compound, system, functional, remark, ε_vert(0→-1) − E_VBM(Al₀.₂₅Ga₀.₇₅N) [eV], lattice relaxation energy following the vertical 0 → -1 transition [eV], ε_vert(-1→0) − E_VBM(Al₀.₂₅Ga₀.₇₅N) [eV], lattice relaxation energy following the vertical -1 → 0 transition [eV], ΔQ = (Σ m_i ΔR_i²)^½ between charge states 0 and -1 [amu^½ Å]
V_Ga near the interface of SiO₂ on polar Al₀.₂₅Ga₀.₇₅N surfaces, "1.2 Å inside Al₀.₂₅Ga₀.₇₅N from its N-polar (000-1) interface with SiO₂ (interface 2), bonded to 4 N", HSE, one site in one model; a metastable level; the defect moves or rebonds away from this site; includes a wider rearrangement of the stack; not converged with the cell's size; this method missed its lab check; includes rebonding, 3.91, 1.88, 0.48, 1.54, 22.6